Calculated properties

Within RPBE//rev-vdW-DF2, the decomposition of HCN* to CN* + H* over Al/Ni-terminated NiAl(110) in the presence of coadsorbed Al(CH3) (7.5 nm⁻²) (0.94 nm² cell) (remark: an adsorbed state may be short-lived; the barrier may be too high, as the path starts above the reactants' lowest state; the saddle has no imaginary mode on a rigid slab; the layer rearranges into a higher form than its reference, and a lower one may exist; the reactant is unbound in this method, so this means little) is found to have a transition-state energy relative to the adsorbed reactant of 1.76 eV.